Relaxed structures from a DFT study of an ordered monolayer of the phosphonic acid C12H27O3P (R-PO(OH)2 → RPO3H* + ½ H2, R = dodecyl) on bare Cu(100)

They can include metastable forms, forms that only their symmetry keeps from distorting, and reference structures, such as a clean host or a free molecule. Many lattices were held, and may come from another functional. Learned potentials proposed many of the starting structures, and made any amorphous part.

A slab (24 C, 24 Cu, 52 H, 6 O and 2 P atoms), relaxed in rev-vdW-DF2 with the first 12 atoms held:
108
Lattice="5.035 0 0 0 7.5525 0 0 0 42" pbc="T T F"
Cu 1.259 1.259 1
Cu 3.776 1.259 1
Cu 1.259 3.776 1
Cu 3.776 3.776 1
Cu 1.259 6.294 1
Cu 3.776 6.294 1
Cu 0 0 2.78
Cu 2.518 0 2.78
Cu 0 2.518 2.78
Cu 2.518 2.518 2.78
Cu 0 5.035 2.78
Cu 2.518 5.035 2.78
Cu 1.258 1.261 4.62
Cu 3.803 1.262 4.64
Cu 1.257 3.772 4.633
Cu 3.783 3.754 4.619
Cu 1.24 6.298 4.645
Cu 3.766 6.317 4.62
Cu 2.564 2.501 6.425
Cu 2.465 5.022 6.377
Cu 5.023 5.074 6.433
Cu 2.506 7.514 6.428
Cu 0.037 2.586 6.472
Cu 5.01 7.55 6.471
O 2.431 1.192 8.081
O 3.635 4.741 8.06
O 0.147 0.12 8.528
O 0.443 2.672 8.526
P 1.09 1.297 8.874
H 1.119 3.945 9.035
H 4.011 7.053 9.3
P 3.048 5.065 9.428
O 1.494 4.83 9.458
O 3.257 6.562 9.827
H 3.69 3.014 10.418
H 2.543 1.141 10.75
C 1.456 1.3 10.664
C 3.758 4.066 10.743
H 4.829 4.321 10.786
H 1.238 2.316 11.033
H 0.87 6.809 11.098
C 0.732 0.262 11.531
H 4.678 0.454 11.529
H 2.019 4.094 12.056
C 3.108 4.282 12.114
H 3.225 5.337 12.422
H 3.666 2.312 12.804
H 2.351 0.096 12.949
C 1.26 0.292 12.967
C 3.729 3.358 13.162
H 4.81 3.584 13.253
H 1.14 1.312 13.384
H 0.709 5.818 13.499
C 0.589 6.841 13.906
H 4.533 7.035 13.937
H 1.987 3.262 14.44
C 3.075 3.454 14.538
H 3.17 4.487 14.927
H 3.58 1.44 15.135
H 2.25 6.712 15.284
C 1.157 6.897 15.326
C 3.673 2.468 15.538
H 4.761 2.66 15.634
H 1.039 0.371 15.726
H 0.627 4.876 15.898
C 0.521 5.903 16.298
H 4.466 6.098 16.36
H 1.944 2.335 16.832
C 3.032 2.525 16.923
H 3.131 3.548 17.335
H 3.53 0.498 17.491
H 2.217 5.777 17.634
C 1.126 5.966 17.701
C 3.64 1.521 17.901
H 4.731 1.703 17.978
H 1.019 6.993 18.1
H 0.602 3.947 18.285
C 0.505 4.975 18.686
H 4.452 5.172 18.764
H 1.934 1.391 19.225
C 3.024 1.578 19.297
H 3.132 2.602 19.704
H 3.523 7.104 19.87
H 2.215 4.829 20.001
C 1.129 5.035 20.08
C 3.644 0.577 20.271
H 4.737 0.755 20.328
H 1.043 6.066 20.475
H 0.587 3.027 20.685
C 0.502 4.06 21.076
H 4.451 4.268 21.154
H 1.957 0.478 21.622
C 3.051 0.648 21.677
H 3.179 1.672 22.078
H 3.515 6.172 22.253
H 2.208 3.895 22.389
C 1.129 4.127 22.469
C 3.671 7.194 22.646
H 4.767 7.346 22.672
H 1.067 5.165 22.845
H 0.537 2.132 23.126
C 0.472 3.178 23.47
H 4.439 3.421 23.602
H 2.016 7.131 24.067
C 3.106 7.296 24.062
H 3.291 0.742 24.491
H 0.952 3.234 24.46
H 3.559 6.55 24.734

A slab (24 C, 24 Cu, 52 H, 6 O and 2 P atoms), relaxed in rev-vdW-DF2 with the first 12 atoms held:
108
Lattice="5.035 0 0 0 7.5525 0 0 0 42" pbc="T T F"
Cu 1.259 1.259 1
Cu 3.776 1.259 1
Cu 1.259 3.776 1
Cu 3.776 3.776 1
Cu 1.259 6.294 1
Cu 3.776 6.294 1
Cu 0 0 2.78
Cu 2.518 0 2.78
Cu 0 2.518 2.78
Cu 2.518 2.518 2.78
Cu 0 5.035 2.78
Cu 2.518 5.035 2.78
Cu 1.297 1.263 4.62
Cu 3.781 1.259 4.633
Cu 3.757 3.77 4.65
Cu 1.25 6.291 4.613
Cu 3.781 6.295 4.618
Cu 1.237 3.776 4.651
Cu 0.067 0.018 6.384
Cu 2.581 0 6.433
Cu 0 2.514 6.432
Cu 2.438 5.012 6.418
Cu 2.538 2.526 6.488
Cu 4.977 5.032 6.453
O 2.434 6.278 8.078
O 0.214 1.399 8.243
O 4.726 5.245 8.446
O 2.485 2.505 8.479
H 4.429 0.497 9.069
P 3.556 6.008 9.112
P 1.205 2.122 9.222
H 0.188 4.114 9.233
O 4.047 7.353 9.739
O 0.474 3.349 9.871
H 2.933 4.035 10.208
H 1.517 0.069 10.373
C 2.94 5.089 10.527
C 1.573 1.123 10.682
H 1.885 5.383 10.667
H 2.634 1.326 10.901
H 4.777 4.972 11.69
H 4.709 1.114 11.752
C 3.717 5.243 11.841
C 0.734 1.35 11.946
H 0.779 2.411 12.245
H 3.694 6.295 12.176
H 3.149 3.286 12.559
H 1.232 6.956 12.747
C 3.107 4.335 12.912
H 2.03 4.577 13.018
C 1.27 0.462 13.071
H 2.345 0.692 13.223
H 4.844 4.15 14.193
H 4.513 0.323 14.282
C 3.775 4.43 14.283
C 0.545 0.595 14.408
H 3.758 5.481 14.633
H 0.559 1.652 14.74
H 3.092 2.49 14.951
H 1.197 6.215 15.119
C 3.097 3.534 15.32
H 2.033 3.829 15.411
C 1.178 7.262 15.481
H 2.239 0.004 15.608
H 4.809 3.272 16.618
C 3.746 3.574 16.703
H 4.456 7.009 16.719
C 0.482 7.306 16.839
H 3.751 4.615 17.08
H 0.47 0.794 17.218
H 3.022 1.633 17.324
H 1.181 5.36 17.472
C 3.043 2.669 17.715
H 1.983 2.981 17.806
C 1.15 6.394 17.868
H 2.207 6.703 17.992
H 4.75 2.367 19.01
C 3.688 2.672 19.1
H 4.44 6.088 19.11
C 0.464 6.392 19.233
H 3.699 3.704 19.499
H 0.443 7.422 19.637
H 2.969 0.719 19.688
H 1.166 4.435 19.835
C 2.981 1.749 20.093
H 1.919 2.054 20.181
C 1.143 5.465 20.241
H 2.202 5.77 20.359
H 4.681 1.439 21.396
C 3.618 1.739 21.482
H 4.444 5.142 21.495
C 0.467 5.453 21.612
H 3.623 2.767 21.892
H 0.438 6.484 22.015
H 2.929 7.327 22.056
H 1.17 3.503 22.216
C 2.911 0.802 22.463
H 1.843 1.086 22.528
C 1.154 4.532 22.62
H 2.213 4.837 22.724
H 4.594 0.537 23.827
C 3.527 0.815 23.861
H 4.459 4.239 23.915
C 0.483 4.537 23.992
H 3.462 1.817 24.315
H 0.51 5.543 24.444
H 3.02 0.107 24.535
H 0.975 3.842 24.69
